{"compound": "fluorinated monoclinic HfO2(-111), with 18.3 F per nm²", "system": "Hf atom (bonded to 4 I, and to 2 F of the surface) of intact adsorbed HfI4, coverage 0.76 per nm²", "method": "r2SCAN+rVV10", "remark": "the surface is metastable, as it has a lower form; at best metastable, as a reacted form is lower; a bond of the surface opens", "minimum bond distance r_min(Hf–I) [Å]": 2.68, "distance from Hf to its farthest bonded I neighbor [Å]": 3.06, "minimum adsorbate–substrate bond length d(Hf–F) [Å]": 2.18, "d_max(Hf–F) to the surface [Å]": 2.24, "z − z(top heavy atom of the adsorbate-free surface) [Å]": 1.5}